[rev-vdW-DF2] AlClF* dissociation to AlCl* + F* on the RuAl(110) surface exposing both Al and Ru: Al-F distance in the transition state (breaking bond) = 2.71 Å, magnitude of the transition state's imaginary frequency (rigid slab) = 107 cm-1, net Bader charge on the adsorbate in the transition state = 0.09 e, zero-point correction to the forward barrier = -0.02 eV